{"compound": "Ca10V6O25", "space_group": "P-6", "method": "r2SCAN", "magnetic moment [Bohr magnetons per atom]": 0.0}
{"compound": "Y2Rh3Ge", "space_group": "R-3m", "method": "r2SCAN", "magnetic moment [Bohr magnetons per atom]": 0.0}
{"compound": "CaZnSeS", "space_group": "P3m1", "method": "r2SCAN", "magnetic moment [Bohr magnetons per atom]": 0.0}
{"compound": "LiTl4F5", "space_group": "P-1", "method": "r2SCAN+rVV10", "magnetic moment [Bohr magnetons per atom]": 0.0}
{"compound": "Sr3Ge2N2", "space_group": "P2_1/m", "method": "r2SCAN", "magnetic moment [Bohr magnetons per atom]": 0.0}
{"compound": "YNiAl4", "space_group": "Cmcm", "method": "PBEsol", "magnetic moment [Bohr magnetons per atom]": 0.0}
{"compound": "ErUPt6", "space_group": "P4/mmm", "method": "r2SCAN+rVV10", "remark": "4f moments left out; the magnetic order is undecided", "magnetic moment [Bohr magnetons per atom]": 0.0}
{"compound": "La5Se7", "space_group": "C2/m", "method": "optB86b-vdW", "magnetic moment [Bohr magnetons per atom]": 0.0}
{"compound": "NaCaYWO6", "space_group": "P21", "method": "r2SCAN", "magnetic moment [Bohr magnetons per atom]": 0.0}
{"compound": "(CH3NH3)2HgI4", "space_group": "Cmce", "method": "HSE06+D3", "magnetic moment [Bohr magnetons per atom]": 0.0}
{"compound": "Y4ThN4", "space_group": "I4/m", "method": "r2SCAN", "magnetic moment [Bohr magnetons per atom]": 0.0}
{"compound": "Pt2SnBi3", "space_group": "P21", "method": "r2SCAN+rVV10", "magnetic moment [Bohr magnetons per atom]": 0.0}
{"compound": "Fe2Pd5", "space_group": "I4/mmm", "method": "r2SCAN", "remark": "the magnetic order is undecided", "magnetic moment [Bohr magnetons per atom]": 1.1}
{"compound": "Hf3ZrN", "space_group": "Pm", "method": "r2SCAN", "magnetic moment [Bohr magnetons per atom]": 0.0}
{"compound": "Mn3Co4Ga", "space_group": "I4/mmm", "method": "r2SCAN", "magnetic moment [Bohr magnetons per atom]": 1.5}
{"compound": "KLaTe2", "space_group": "R-3m", "method": "HSEsol", "magnetic moment [Bohr magnetons per atom]": 0.0}
{"compound": "SrCuBi", "space_group": "P6_3/mmc", "method": "r2SCAN+rVV10", "magnetic moment [Bohr magnetons per atom]": 0.0}
{"compound": "Y2W2C3", "space_group": "C2/m", "method": "r2SCAN", "magnetic moment [Bohr magnetons per atom]": 0.0}
{"compound": "KSnAs", "space_group": "P6_3mc", "method": "HSE06+D3", "magnetic moment [Bohr magnetons per atom]": 0.0}
{"compound": "Ga2Sb2Te5", "space_group": "P-3m1", "method": "r2SCAN+rVV10", "magnetic moment [Bohr magnetons per atom]": 0.0}
{"compound": "corundum-type In2O3", "space_group": "R-3c", "method": "PBE0", "magnetic moment [Bohr magnetons per atom]": 0.0}
{"compound": "Tl4SnSe4", "space_group": "P2_1/c", "method": "r2SCAN+rVV10", "magnetic moment [Bohr magnetons per atom]": 0.0}
{"compound": "Ag2HgGeTe4", "space_group": "I-4", "method": "r2SCAN+rVV10", "magnetic moment [Bohr magnetons per atom]": 0.0}
{"compound": "ZrGeSb", "space_group": "P4/nmm", "method": "r2SCAN+rVV10", "magnetic moment [Bohr magnetons per atom]": 0.0}
{"compound": "Nb5Se2", "space_group": "I4/mmm", "method": "rev-vdW-DF2", "magnetic moment [Bohr magnetons per atom]": 0.0}
{"compound": "Ba6Bi3O", "space_group": "Cmc2_1", "method": "r2SCAN+rVV10", "remark": "the magnetic order is undecided", "magnetic moment [Bohr magnetons per atom]": 0.1}
{"compound": "CsHoO2", "space_group": "P63/mmc", "method": "r2SCAN", "remark": "4f moments left out", "magnetic moment [Bohr magnetons per atom]": 0.0}
{"compound": "Ru5Rh4", "space_group": "R-3m", "method": "r2SCAN+rVV10", "magnetic moment [Bohr magnetons per atom]": 0.0}
{"compound": "In2Pb3Bi2", "space_group": "Pnnm", "method": "r2SCAN+rVV10", "magnetic moment [Bohr magnetons per atom]": 0.0}
{"compound": "UFeSi", "space_group": "Pnma", "method": "r2SCAN", "remark": "the magnetic order is undecided", "magnetic moment [Bohr magnetons per atom]": 0.2}
{"compound": "bismuth diselenide (BiSe2)", "space_group": "C2/m", "method": "optB86b-vdW", "magnetic moment [Bohr magnetons per atom]": 0.0}
{"compound": "Y2Ti3O9", "space_group": "Pnma", "method": "HSE06", "magnetic moment [Bohr magnetons per atom]": 0.0}